Simulation summary

Calculations on tetragonal SrTiO$_{3}$(001) in a reconstructed, hydroxylated SrO-terminated form with OH shared between two Sr and lattice OH, after F substitution of 1.7 OH nm⁻² (1.21 nm² cell) with r²SCAN+rVV10 (remark: from a provisional projection) yield a mean ICOHP per F-Sr bond, added F with 2 Sr neighbors of -0.95 eV and a mean F-Sr bond order (ICOBI) for added F bonded to 2 Sr of 0.11.